Calculated properties

A (11$\bar{2}$0)-oriented surface of CsLiTlBi (No. 160) (9.8 Å film) was studied in hybrid DFT (HSE06), where its average nearest-neighbor distance ⟨d$_{NN}$⟩ equals 3.121 Å, its geometric slab thickness excluding atomic radii equals 7.841 Å and its shortest nearest-neighbor distance equals 2.737 Å.
The (110) surface of Sc5CoNi4 (P4/mmm) (6.6 Å film) was studied in DFT-PBEsol, where its average nearest-neighbor distance ⟨d$_{NN}$⟩ equals 2.601 Å, its geometric slab thickness excluding atomic radii equals 4.461 Å and its shortest nearest-neighbor distance equals 2.482 Å.
A (100)-oriented surface of Rh$_{3}$Cu (No. 139) (5.6 Å film) was studied in DFT (r2SCAN), where its average nearest-neighbor distance ⟨d$_{NN}$⟩ equals 2.604 Å, its geometric slab thickness excluding atomic radii equals 3.700 Å and its shortest nearest-neighbor distance equals 2.588 Å.
The (100) surface of MoGeSi (P4/nmm) (6.8 Å film) was studied in DFT (r2SCAN), where its average nearest-neighbor distance ⟨d$_{NN}$⟩ equals 2.507 Å, its geometric slab thickness excluding atomic radii equals 5.215 Å and its shortest nearest-neighbor distance equals 2.422 Å.
Within DFT (r2SCAN), a (010)-oriented surface of Y$_{4}$AlSe$_{2}$ (No. 63) (13.2 Å film) is found to have an average nearest-neighbor distance ⟨d$_{NN}$⟩ of 2.813 Å, a geometric slab thickness excluding atomic radii of 11.98 Å and a shortest nearest-neighbor distance of 2.730 Å.
The (010) surface of SrPd2Sb (Pnma) (10.6 Å film) was studied in DFT (r2SCAN), where its average nearest-neighbor distance ⟨d$_{NN}$⟩ equals 2.730 Å, its geometric slab thickness excluding atomic radii equals 9.704 Å and its shortest nearest-neighbor distance equals 2.546 Å.
Within DFT (r2SCAN), the (11-20) surface of HfZrCu6 (R-3) (3.7 Å film) is found to have an average nearest-neighbor distance ⟨d$_{NN}$⟩ of 2.497 Å, a geometric slab thickness excluding atomic radii of 2.782 Å and a shortest nearest-neighbor distance of 2.454 Å.
A (110)-oriented surface of Y$_{5}$RhPd$_{4}$ (No. 123) (7.3 Å film) was studied in DFT (r2SCAN), where its average nearest-neighbor distance ⟨d$_{NN}$⟩ equals 2.909 Å, its geometric slab thickness excluding atomic radii equals 4.972 Å and its shortest nearest-neighbor distance equals 2.769 Å.
A (110)-oriented surface of LiMoOsAl (No. 216) (4.3 Å film) was studied in DFT (r2SCAN), where its average nearest-neighbor distance ⟨d$_{NN}$⟩ equals 2.564 Å, its geometric slab thickness excluding atomic radii equals 4.263 Å and its shortest nearest-neighbor distance equals 2.452 Å.
Within DFT-PBEsol, a thin film exposing the (100) face of Sc$_{2}$Pt$_{2}$Ga (about 8 Å thick (on the ordered crystal's own axes), with Al for the outermost Ga) is found to have an average nearest-neighbor distance ⟨d$_{NN}$⟩ of 2.601 Å, a geometric thickness (center to center of the outermost atoms) of 6.601 Å and a substituent–host nearest-neighbor distance in the film of 2.591 Å.
Within DFT (r2SCAN), a (101)-oriented surface of Rh$_{3}$BSn (No. 127) (10.2 Å film) is found to have an average nearest-neighbor distance ⟨d$_{NN}$⟩ of 2.141 Å, a geometric slab thickness excluding atomic radii of 9.643 Å and a shortest nearest-neighbor distance of 1.906 Å.
A (001) film of RhNbO4 (about 13 Å thick (on the ordered crystal's own axes), with S for the outermost O) was studied in DFT-PBEsol, where its average nearest-neighbor distance ⟨d$_{NN}$⟩ equals 1.995 Å, its geometric thickness (center to center of the outermost atoms) equals 13.17 Å and its substituent–host nearest-neighbor distance in the film equals 2.235 Å.